The (001) surface of MnSi2 (P4/mmm) (ending in Si over Mn) was studied in r²SCAN, where its shift of the outer Si atoms toward the vacuum, relative to the slab midplane equals 0.05 angstrom. Within r²SCAN, the URhGa5 (001) surface (P4/mmm, #123) (terminated by half a plane of Rh over 2 Ga) is found to have a shift of the outer Rh atoms toward the vacuum, relative to the slab midplane of -0.74 angstrom. Within r²SCAN, the FeB (112) surface (I4_1/amd, #141) (terminated by B over Fe) is found to have a shift of the outer B atoms toward the vacuum, relative to the slab midplane of -0.05 angstrom. Within r²SCAN, the zircon-type ZrSiO4 (101) surface (terminated by Zr over 2 O) is found to have a shift of the outer Zr atoms toward the vacuum, relative to the slab midplane of -0.34 angstrom. the zircon-type TbCrO4 (110) surface (terminated by 2 O over TbCr, pattern: 2 of 2 that end so) was studied in r²SCAN, where its shift of the outer O atoms toward the vacuum, relative to the slab midplane equals 0.04 angstrom. Within r²SCAN, the wurtzite-derived MgGeN2 (100) surface (terminated by N over MgGeN) is found to have a shift of the outer N atoms toward the vacuum, relative to the slab midplane of -0.02 angstrom. Within r²SCAN, the Al3O3N (110) surface (Pnma, #62) (terminated by half a plane of Al over Al2O3N and Al) is found to have a shift of the outer Al atoms toward the vacuum, relative to the slab midplane of -1.21 angstrom. Within r2SCAN+U, the (111) surface of Ba4CoNbO8 (Cmmm) (ending in O over 2 Ba) is found to have a shift of the outer O atoms toward the vacuum, relative to the slab midplane of -0.03 angstrom.